First-principles data

amorphous InGaZnO4, O atom (bonded to 2 In and 1 Ga; 3.74 Å from the defect) at interstitial H (charge -1; as H on metal; nearest metals Ga at 1.6 Å, In at 2.1 Å, In at 2.7 Å, Zn at 3.3 Å and In at 3.4 Å)
functional: r2SCAN
remark: such values missed their lab check; a learned potential made the glass; usually not the lowest form at this charge
¹⁷O quadrupolar coupling constant C_Q: 5.64 MHz
electric field gradient asymmetry parameter: 0.73